Calculated properties

Compound  Space group  Case  Functional  Remark  Result
indium gallium zinc oxide  P2/m, no. 10  complex of lithium incorporated on the zinc sublattice and nitrogen incorporated on the oxygen sublattice, Ga and Zn ordered in rows, charge +3, C1 symmetry, local vibrational mode: the highest of 3 found about its light atoms  RPBE at r2SCAN's lattice  its lab check passed, but had no case like this; further local modes may be missing  harmonic wavenumber 1099 cm-1
β-trisilicon tetranitride  -  complex of magnesium incorporated on the silicon sublattice and a silicon-on-nitrogen antisite, charge +1, Cs symmetry, local vibrational mode: the only one, mostly of atoms other than the defect's Si, in a phonon gap  HSE06 at r2SCAN's lattice  its lab check passed, but had no case like this  harmonic wavenumber 803 cm-1
sinoite (disilicon dinitride oxide)  -  interstitial hydrogen, charge -1, C1 symmetry, local vibrational mode: the highest of 2, mainly a stretch of Si-H  r2SCAN  -  harmonic wavenumber 1989 cm-1; harmonic wavenumber (D in place of the defect's H) 1427 cm-1; harmonic wavenumber (³⁰Si in place of ²⁸Si at a Si 1.52 Å from the defect's H) 1988 cm-1
α-Al2O3(0001) (hydroxylated, bridging OH: 15.3 nm⁻²)  -  band of the Al-O stretch of OH bonded to two Al and Hf (mixed with the motion of the slab's own bonds; skeletal bend at Al bonded to six O; one mode per cell) at the reacting site before the step O-HfCl3* + H2O → O-HfCl2(OH)* + HCl (earlier: HfCl4 binds at O-H and loses Cl as HCl), 1.4 nm² cell  rev-vdW-DF2  such values missed their lab check in r2SCAN+rVV10; less sure, as it couples to atoms that were held  harmonic wavenumber 615 cm-1
Co(0001) with no preadsorbed species  -  band of the antisymmetric C-H stretch of CH3 bonded to C (2 modes per cell) at the reacting site after the step EtSH → SEt* + H* (EtSH dissociates at a bond to H), 0.8 nm² cell  PBEsol  such values missed their lab check in r2SCAN+rVV10; the product may have lower forms  harmonic wavenumber (intensity-weighted mean) 3023 cm-1
Cu(111) with no preadsorbed species  -  band of the up-and-down vibration of H bonded to three Cu (one mode per cell) at the reacting site after the step aniline → NHPh* + H* (aniline dissociates at a bond to H), 0.9 nm² cell  PBEsol  such values missed their lab check in r2SCAN+rVV10; the product may have lower forms  harmonic wavenumber 1089 cm-1
AlN(10-10), with one NH2 on each top Al and one H on each top N  -  band of the rock of CH3 bonded to C (mixed with the rock of CH2 bonded to C and N; the 3rd highest in wavenumber of 3 such; 2 modes per cell) at the reacting site after the step N-H* + Hf(NEtMe)4 → N-Hf(NEtMe)3* + HNEtMe, 0.9 nm² cell  r2SCAN+rVV10  noisy force constants; the product may have lower forms  harmonic wavenumber (intensity-weighted mean) 788 cm-1; harmonic wavenumber with D in place of H 581 cm-1
hydroxylated monoclinic HfO2(-111) with terminal and bridging OH densities of 2.3 and 2.3 nm⁻² respectively  -  band of the bend of OH bonded to two Hf (the 2nd highest in wavenumber of 5 such; 2 modes per cell) at the reacting site after the step (O)2HfCl2* + H2O → (O)2HfCl(OH)* + HCl (earlier: HfCl4 binds at O-H and loses Cl as HCl, then the grafted group loses Cl as HCl to another O-H), 1.3 nm² cell  rev-vdW-DF2  such values missed their lab check in r2SCAN+rVV10; the product may have lower forms  harmonic wavenumber (intensity-weighted mean) 934 cm-1
(110)-oriented silicon with hydrogen surface termination outside the reaction site  -  band of the bend of SiH bonded to three Si (mixed with the bend of SiH bonded to Ge and two Si; one mode per cell) at the reacting site before the step SiH2Cl2(g) → SiHCl2* + H* (at two bonded surface atoms (bare Ge and bare Ge)), 1.3 nm² cell  r2SCAN+rVV10  -  harmonic wavenumber 638 cm-1
gaseous SnH3⁻  -  singlet, anion of: tin trihydride  ωB97X-D3(BJ)  -  harmonic wavenumber (mode 1 of 6 in ascending order) 746 cm-1; harmonic wavenumber (mode 2 of 6 in ascending order) 767 cm-1; harmonic wavenumber (mode 3 of 6 in ascending order) 767 cm-1; harmonic wavenumber (mode 4 of 6 in ascending order) 1601 cm-1; harmonic wavenumber (mode 5 of 6 in ascending order) 1601 cm-1; harmonic wavenumber (mode 6 of 6 in ascending order) 1613 cm-1
A-lanthanum(III) oxide  -  complex of zirconium incorporated on the lanthanum sublattice and a native oxygen interstitial, charge -1, C3 but nearly C3v symmetry, local vibrational mode: the 2nd highest of 2, mostly of atoms other than the defect's O  PBEsol at r2SCAN's lattice  its lab check passed, but had no case like this  harmonic wavenumber 593 cm-1
SiO2(101) (α-cristobalite, 4.9 single silanols/nm²)  -  band of the C-C stretch of CH bonded to two C (mixed with the bend of CH bonded to two C; the 2nd highest in wavenumber of 4 such; one mode per cell) at the reacting site after the step O-H* + SiPh(OMe)3 → O-SiPh(OMe)2* + MeOH, 1.6 nm² cell  r2SCAN+rVV10  such values missed their lab check in r2SCAN+rVV10; the product may have lower forms  harmonic wavenumber 1363 cm-1
zinc-blende SiGe  -  interstitial hydrogen, an ordered alloy, charge -1, C3v symmetry, local vibrational mode: the 2nd highest of 3, a bend or wag of H across its bond to Si, 2-fold degenerate  RPBE at r2SCAN's lattice  -  harmonic wavenumber (64-site cell, one k-point) 799 cm-1
otherwise clean GaN(10-10)  -  band of the Ga-H stretch of GaH bonded to three N (one mode per cell) at the reacting site before the step H* + H* → H2(g) (at two bonded surface atoms (Ga-H and N-H)), 1.3 nm² cell  PBEsol  -  harmonic wavenumber 1944 cm-1
gaseous SbHCl2⁺  -  doublet, rearranged, cation of: dichlorohydridoantimony  ωB97X-D3(BJ)  -  harmonic wavenumber (mode 1 of 6 in ascending order) 51 cm-1; harmonic wavenumber (mode 2 of 6 in ascending order) 116 cm-1; harmonic wavenumber (mode 3 of 6 in ascending order) 211 cm-1; harmonic wavenumber (mode 4 of 6 in ascending order) 438 cm-1; harmonic wavenumber (mode 5 of 6 in ascending order) 537 cm-1; harmonic wavenumber (mode 6 of 6 in ascending order) 2905 cm-1
gaseous Ru(OH)  -  name: hydroxoruthenium  ωB97X-D3(BJ)  -  harmonic wavenumber (mode 1 of 3 in ascending order) 591 cm-1; harmonic wavenumber (mode 2 of 3 in ascending order) 745 cm-1; harmonic wavenumber (mode 3 of 3 in ascending order) 3856 cm-1
gaseous SiHBrI⁻  -  singlet, anion of: bromoiodosilyl radical  ωB97X-D3(BJ)  -  harmonic wavenumber (mode 1 of 6 in ascending order) 84 cm-1; harmonic wavenumber (mode 2 of 6 in ascending order) 288 cm-1; harmonic wavenumber (mode 3 of 6 in ascending order) 328 cm-1; harmonic wavenumber (mode 4 of 6 in ascending order) 696 cm-1; harmonic wavenumber (mode 5 of 6 in ascending order) 740 cm-1; harmonic wavenumber (mode 6 of 6 in ascending order) 2020 cm-1
gaseous TeH(SH)  -  name: hydrido(sulfanyl)tellurium  ωB97X-D3(BJ)  -  harmonic wavenumber (mode 1 of 6 in ascending order) 376 cm-1; harmonic wavenumber (mode 2 of 6 in ascending order) 393 cm-1; harmonic wavenumber (mode 3 of 6 in ascending order) 686 cm-1; harmonic wavenumber (mode 4 of 6 in ascending order) 818 cm-1; harmonic wavenumber (mode 5 of 6 in ascending order) 2175 cm-1; harmonic wavenumber (mode 6 of 6 in ascending order) 2748 cm-1
gaseous PdF3  -  name: palladium trifluoride  ωB97X-D3(BJ)  -  harmonic wavenumber (mode 1 of 6 in ascending order) 75 cm-1; harmonic wavenumber (mode 2 of 6 in ascending order) 184 cm-1; harmonic wavenumber (mode 3 of 6 in ascending order) 208 cm-1; harmonic wavenumber (mode 4 of 6 in ascending order) 606 cm-1; harmonic wavenumber (mode 5 of 6 in ascending order) 653 cm-1; harmonic wavenumber (mode 6 of 6 in ascending order) 710 cm-1
gaseous Ti(SH)  -  name: (sulfanyl)titanium  ωB97X-D3(BJ)  -  harmonic wavenumber (mode 1 of 3 in ascending order) 377 cm-1; harmonic wavenumber (mode 2 of 3 in ascending order) 458 cm-1; harmonic wavenumber (mode 3 of 3 in ascending order) 2709 cm-1
gaseous Ta(O)H2⁺  -  singlet, cation of: dihydridooxotantalum  ωB97X-D3(BJ)  -  harmonic wavenumber (mode 1 of 6 in ascending order) 518 cm-1; harmonic wavenumber (mode 2 of 6 in ascending order) 664 cm-1; harmonic wavenumber (mode 3 of 6 in ascending order) 687 cm-1; harmonic wavenumber (mode 4 of 6 in ascending order) 1133 cm-1; harmonic wavenumber (mode 5 of 6 in ascending order) 2027 cm-1; harmonic wavenumber (mode 6 of 6 in ascending order) 2045 cm-1
monoclinic zirconium oxide  P2_1/c, no. 14  complex of interstitial fluorine and interstitial hydrogen, charge 0, C1 symmetry, local vibrational mode: the highest of 2, mainly a stretch of O-H  r2SCAN  the structure may be metastable in r2SCAN  harmonic wavenumber 3603 cm-1; harmonic wavenumber (D in place of the defect's H) 2620 cm-1; harmonic wavenumber (¹⁸O in place of ¹⁶O at an O 0.97 Å from the defect's H) 3591 cm-1
bixbyite indium sesquioxide  Ia-3, no. 206  interstitial nitrogen, charge +2, C1 symmetry, local vibrational mode: the 2nd highest of 3, an asymmetric O-N-O stretch  PBEsol at r2SCAN's lattice  its lab check passed, but had no case like this  harmonic wavenumber 1007 cm-1
OH-functionalized 4H-SiC(0001) with one group per top-layer Si atom  -  band of the antisymmetric deformation of CH3 bonded to Si (6 modes per cell) at the reacting site after the step O-H* + SiMe3(NMe2) → O-SiMe3* + HNMe2, 1.0 nm² cell  rev-vdW-DF2  an idealized termination; the product may have lower forms  harmonic wavenumber (intensity-weighted mean) 1419 cm-1
dimerized Ge(100)-(2×1) slab with one Ge–OH and one Ge–H bond per dimer (all Ge–OH on the same side of the row)  -  band of the torsion of OH bonded to Ge (the higher in wavenumber of 2 such; one mode per cell) at the reacting site after the step O-H* + Hf(NEtMe)4 → O-Hf(NEtMe)3* + HNEtMe, 1.3 nm² cell  PBEsol  the product may have lower forms  harmonic wavenumber 811 cm-1